Computed values

SrCaCoAl [Cm, no. 8] by HSE12 → volume 29.3 Å3/atom
PbSc2RuO6 [R3, no. 146], biaxially strained by +2% in the (0001) plane by r2SCAN → unit cell dimension a 5.589 angstrom, cell length c 14.32 angstrom, crystal density 6.357 g/cc, mean nearest-neighbor separation 2.074 angstrom, shortest center-to-vertex distance in the Pb coordination polyhedron 2.387 angstrom, longest Pb–X distance (X = first-shell neighbor) 2.387 angstrom
TiNbO4 [Cmmm, no. 65] by LDA → near-Fermi-level density of states (DOS, window half-width ≈ 0.2 eV) 0.582 states/eV per atom
HSbS2 [C2/m, no. 12] by vdW-DF3-opt1 → volume 20.3 Å3/atom
Ag2AlGaO4 [P-3m1], 1 + 1 superlattice by PET-OMAD-S+D3(BJ) (machine-learned potential) → Voigt–Reuss–Hill shear modulus 53.59 GPa, modulus of elasticity (Hill average) 145.1 GPa, highest Gamma-point phonon wavenumber of the calculated cell 730.0 cm^-1, ν_VRH 0.354
Sn3Ge2Si [I-4m2] by rev-vdW-DF2 → bulk elastic modulus 45 GPa
SnPb3C2Ge2 [Pmm2] by HSE06 → formation energy 0.98 eV/atom
TiNb2Al9 [Fmmm, no. 69] by HSE06 → near-Fermi-level density of states (DOS, window half-width ≈ 0.4 eV) 0.226 states/eV per atom
Na2SrMgBi2 [P-4m2, no. 115] by LDA → volume 32.5 Å3/atom
Ag2PbTiS2Se2 [C2, no. 5] by LDA → volume 22.5 Å3/atom
Fe5Al4Si [P4/mmm] by TM → near-Fermi-level density of states (DOS, window half-width ≈ 0.2 eV) 0.966 states/eV per atom, spin polarisation near the Fermi level -67.34 %, maximum local spin moment 0.771 Bohr magnetons
BeAg2GeSe4 [I-4, no. 82] by PBEsol → volume 22.4 Å3/atom
Zr3SSe5 [P3m1, no. 156], P = 2 GPa by PET-OMAD-S+D3(BJ) (machine-learned potential) (remark: without LO-TO splitting) → highest phonon wavenumber at q = 0 (without LO–TO splitting) 336 cm^-1
SrSn5Te6 [C2/m] by HSE06 → unit cell dimension a 7.880 angstrom, unit-cell parameter b 13.64 angstrom, cell length c 7.872 angstrom, crystal density 6.023 g/cc, mean nearest-neighbor separation 3.172 angstrom, angle between the a and c axes of the conventional cell 109.4 degrees
Sc5AlSb6 [R3, no. 146] by r2SCAN → formation energy -0.73 eV/atom
RbAlC2O6 [R-3, no. 148] by HSE06 → computed energy gap 6.71 eV
Au2CrO2 [P-3m1, no. 164], +1% equibiaxial strain in (0001), other strain components zero by r2SCAN+rVV10 → computed energy gap 0.00 eV
RbAuS [Cmcm], on the lattice of CsAuS by HSE06 → computed energy gap 2.77 eV
LaInF6 [Fm-3m, no. 225], biaxially strained by +2% in the (001) plane by vdW-DF3-opt1 → energy difference ΔE with respect to the unstrained lattice 9.971 meV/atom, avg. in-plane stress (+ = tension) 3.599 GPa
TaAu5 [C2/m, no. 12] by HSE06 (remark: without LO-TO splitting) → highest phonon wavenumber at q = 0 (without LO–TO splitting) 156 cm^-1
FrScTe2 [P63/mmc] by HSE06 → elastic constant C13 18.47 GPa, elastic constant C33 63.32 GPa, elastic constant C44 18.59 GPa, ν_VRH 0.256, vL (polycrystal) 3.045 km/s, polycrystalline shear wave velocity 1.745 km/s
Bi6O8S [R-3, no. 148] by LDA → formation energy -1.12 eV/atom
Ti2Ni3Pd3 [C222, no. 21] by PBEsol (remark: doubtful: it relaxed to a cell whose proportions differ from the given one's by over 8%) → volume 13.0 Å3/atom
K3Ta2AsO9 [P-3m1, no. 164] by r2SCAN+D3(BJ)-ATM (remark: doubtful) → directionally averaged hole effective mass (harmonic mean) 1.382 mₑ